{"formula": "C15 LaOs2", "xc": "r2SCAN+rVV10", "elongation of the equilibrium crystal shape": 1, "flatness of the equilibrium crystal shape": 1, "largest {hkl} Wulff area fraction [%]": 55, "Wulff-averaged surface energy [J/m2]": 1.78, "formation energy E_f of 5 nm NPs [eV atom⁻¹]": 0.253, "ECS sphericity": 0.95}
{"formula": "tetragonal Pu5AsS4", "sg": "I4/m", "xc": "DFT (r2SCAN)", "elongation of the equilibrium crystal shape": 1, "flatness of the equilibrium crystal shape": 1, "Wulff-averaged surface energy [J/m2]": 0.78, "formation energy E_f of 5 nm NPs [eV atom⁻¹]": -1.868, "ECS sphericity": 0.81, "{001} Wulff area fraction [%]": 34}
{"formula": "orthorhombic Y2Si3", "sg": "Imm2", "xc": "DFT (r2SCAN)", "remark": "with most of the surface rearranged", "elongation of the equilibrium crystal shape": 1.05, "flatness of the equilibrium crystal shape": 1.1, "largest {hkl} Wulff area fraction [%]": 33, "Wulff-averaged surface energy [J/m2]": 0.91, "formation energy E_f of 5 nm NPs [eV atom⁻¹]": -0.514, "ECS sphericity": 0.93}
{"formula": "tetragonal Ag2CdSiTe4", "sg": "I-42m", "xc": "r2SCAN+rVV10", "elongation of the equilibrium crystal shape": 1, "flatness of the equilibrium crystal shape": 1.31, "largest {hkl} Wulff area fraction [%]": 32, "Wulff-averaged surface energy [J/m2]": 0.41, "formation energy E_f of 5 nm NPs [eV atom⁻¹]": -0.078, "ECS sphericity": 0.94}